Calculated properties

Q: What does LAK on r²SCAN geometries give for an O atom (bonded to 1 In, 1 Ga and 1 Zn; 3.09 Å from the defect) at an O vacancy (charge 0; the missing O was bonded to 1 In, 2 Ga and 1 Zn; nearest metals Ga at 1.6 Å, In at 1.7 Å, Ga at 2.1 Å, Zn at 2.5 Å and Zn at 3.6 Å) in amorphous In-Ga-Zn oxide (In:Ga:Zn = 1:2:1) (remark: such values missed their lab check; a learned potential made the glass)?
A: The ¹⁷O C_Q is 4.17 MHz.